First-principles data

crystal, space group, method, result
YHSe2, P21/m, HSE06+D3, average Se nearest-neighbor distance 2.143 Å
Ba2Cu2HfSe5, C2/m, r²SCAN, average Se nearest-neighbor distance 2.427 Å
Ba3SrHf2SeS7, P1, r²SCAN, average Se nearest-neighbor distance 2.531 Å
Cs2SrSn2Se3S, Cm, HSE, average Se nearest-neighbor distance 2.679 Å; average S nearest-neighbor distance 2.680 Å
Ba2SiSe4, P21/m, r²SCAN, average Se nearest-neighbor distance 2.271 Å
BaMgSeS, Pmm2, HSE, average Se nearest-neighbor distance 2.579 Å